Simulation summary

crystal & symmetry & theory & total magnetic moment per atom [μB/atom] \\
\hline
tetragonal Pb$_{3}$Mn$_{2}$Ru$_{2}$O$_{12}$ & P$\bar{4}$m2, tetragonal & r²SCAN+rVV10 & 0.01 \\
orthorhombic manganese niobate & Pbcn, orthorhombic & r²SCAN+U & 0.00 \\
Sr2SiSe4 & P21/m & HSEsol & 0.00 \\
AuIn2 & C2/m & DFT (PBE) & 0.00 \\